Simulation summary

- HfCo2 intermetallic (Fd-3m, #227), neutral N at an interstitial site, Hf-rich limit, 24-atom supercell: DFT (PBEsol) (remark: doubtful) formation enthalpy -0.2 eV
- BiPd (P63/mmc), neutral H interstitial, 32-atom cell, Pd-rich: DFT (PBE) (remark: doubtful: it includes the strain energy of another functional's geometry) formation enthalpy 0.9 eV
- Pb3Ti2SnO9 (Pm), neutral Pb vacancy (site 3 of 3), 30-atom cell, from the pure elements: DFT (PBE) formation enthalpy 3.8 eV
- RbInS2 (rubidium indium sulfide) (I4/mcm, #140), neutral S-site vacancy, vs. pure elements, 32 atoms/cell: PET-OMat-S (machine-learned potential) formation enthalpy 2.4 eV
- ordered Si0.5Sn0.5 (Imm2, #44), neutral Sn-on-Si antisite (site 2 of 3), Sn-rich limit, 30-atom supercell: SevenNet-0 (machine-learned potential) formation enthalpy 0.4 eV
- Si2CGe (P3m1), neutral Si vacancy (site 3 of 6), 36-atom cell, from the pure elements: DFT (PBEsol) (remark: doubtful) formation enthalpy -2.0 eV
- Li (Im-3m), neutral Li vacancy, 54-atom cell, from the pure elements: DFT (PBE) formation enthalpy 0.6 eV; vs measured: Li (bcc, Im-3m): vacancy formation energy = 0.48 eV
- ordered Al0.25In0.75P (P-43m, #215), neutral In-on-Al antisite, vs. pure elements, 32 atoms/cell: PBEsol+D3 (remark: doubtful: it includes the strain energy of another functional's geometry) formation enthalpy 0.7 eV
- Ba4Zr3SnO12 (P4/mmm), neutral Zr vacancy (site 1 of 2), 40-atom cell, from the pure elements: DFT (r2SCAN) formation enthalpy 17.8 eV
- In3AsSb2 (I-4m2), neutral Sb interstitial, 30-atom cell, from the pure elements: DFT (PBEsol) formation enthalpy 2.0 eV
- ordered W0.5Mo0.5Se2 (P-6m2, #187), neutral H at an interstitial site, vs. pure elements, 24 atoms/cell: optB86b-vdW (remark: doubtful: it includes the strain energy of another functional's geometry) formation enthalpy 1.1 eV
- LiBiTi2O6 (lithium bismuth titanium oxide) (Pm, #6), neutral O-site vacancy (next to 2 Li and 2 Ti), vs. pure elements, 30 atoms/cell: SevenNet-0 (machine-learned potential) formation enthalpy 5.4 eV
- HfZrTaSe6, neutral Se vacancy (next to 1 Hf and 2 Zr) in a sheet, 27-atom cell, from the pure elements: PET-OMat-S (machine-learned potential) formation enthalpy 2.5 eV
- InCu3O2 (R-3m), neutral In vacancy, 24-atom cell, from the pure elements: DFT (PBEsol) formation enthalpy 0.9 eV
- zinc silicate (I-42d, #122), neutral Zn-site vacancy, vs. pure elements, 28 atoms/cell: SevenNet-l3i5 (machine-learned potential) formation enthalpy 6.3 eV
- WMoS3Se (P3m1, #156), neutral S-site vacancy (site 2 of 3), vs. pure elements, 24 atoms/cell: PBE+D3(BJ) formation enthalpy 3.4 eV
- ordered Sn0.5Ge0.5O2 (Cmmm, #65), neutral O-site vacancy (next to 2 Ge and 1 Sn), vs. pure elements, 24 atoms/cell: DFT (PBEsol) formation enthalpy 3.8 eV
- NbW2 intermetallic (I4/mmm, #139), neutral Nb-site vacancy, W-rich limit, 27-atom supercell: DFT (PBE) formation enthalpy 4.7 eV
- MgCdZn4O6 (magnesium cadmium zinc oxide) (Pmm2, #25), neutral Zn interstitial, vs. pure elements, 24 atoms/cell: DFT (r2SCAN) (remark: doubtful: it includes the strain energy of another functional's geometry) formation enthalpy 2.7 eV
- Hf3Zr (Pmm2), neutral Hf vacancy (site 3 of 3), 32-atom cell, Hf-rich: DFT (r2SCAN) formation enthalpy 2.5 eV
- IGZO (R3m, #160), neutral Ga-site vacancy, vs. pure elements, 28 atoms/cell: WC formation enthalpy 8.6 eV
- Ti6BSi2 (P-62m, #189), neutral Ti-site vacancy (11-fold site), vs. pure elements, 27 atoms/cell: DFT-LDA (remark: doubtful: it includes the strain energy of another functional's geometry) formation enthalpy 4.0 eV
- AgCoO2 (R-3m), neutral O vacancy, 28-atom cell, from the pure elements: DFT (PBEsol) formation enthalpy 3.0 eV
- cubic SrTiO3 (Pm-3m), neutral O vacancy, 40-atom cell, from the pure elements: DFT (PBEsol) formation enthalpy 5.4 eV